First-principles data

| Formula | Symmetry | Method | Result |
|---|---|---|---|
| TiP-type HfAs | - | r2SCAN meta-GGA | bare Drude plasma energy 3.11 eV; lowest of the three principal unscreened plasma energies 2.39 eV; lowest plasmon energy ħω_pl 19.88 eV; localised surface plasmon Q factor (−ε1/ε2) for 633 nm light 0.14; total solar absorptance of an opaque surface 45 %; daylight transmission at 10 nm thickness 31 % |
| monoclinic Ba₃Rh₄In₂ | C2/m | r2SCAN meta-GGA | bare Drude plasma energy 2.54 eV; lowest of the three principal unscreened plasma energies 1.71 eV; lowest plasmon energy ħω_pl 9.78 eV; total solar absorptance of an opaque surface 46 %; daylight transmission at 10 nm thickness 30 %; hyperbolic spectral bandwidth Δ(ħω) 0.00 eV |
| Pd3PtIn2 | Cmmm | r2SCAN meta-GGA | bare Drude plasma energy 4.88 eV; lowest of the three principal unscreened plasma energies 4.13 eV; localised surface plasmon Q factor (−ε1/ε2) for 633 nm light 0.32; total solar absorptance of an opaque surface 38 %; daylight transmission at 10 nm thickness 26 %; hyperbolic spectral bandwidth Δ(ħω) 0.00 eV |
| monoclinic ScCu₂Au₈ | C2/m | r2SCAN meta-GGA | bare Drude plasma energy 4.95 eV; lowest of the three principal unscreened plasma energies 4.63 eV; localised surface plasmon Q factor (−ε1/ε2) for 633 nm light 0.54; total solar absorptance of an opaque surface 34 %; daylight transmission at 10 nm thickness 27 %; hyperbolic spectral bandwidth Δ(ħω) 0.00 eV |